First-principles data

Task: estimate the HSEsol result for CrAu5 [Pm, #6].
Answer: theoretical E_g 0.00 eV

Q: What does v2-sregTM give for Fe2Ru9Cu [P4/mmm] (+1.5% biaxial strain in the (001) plane)?
A: The net magnetic moment μ is 0.11 Bohr magnetons per atom.